r2SCAN+rVV10 gives Ba2NiP2 (C2/m) a CIELAB lightness of 65, a colour parameter a* of -1, a CIELAB b* of 4 and a CIELAB chroma of 4.
r²SCAN predicts that orthorhombic Sr3Pd2Cu2Ge4 (No. 71) has a CIELAB lightness of 77, a colour parameter a* of -3, a CIELAB b* of 10 and a CIELAB chroma of 10.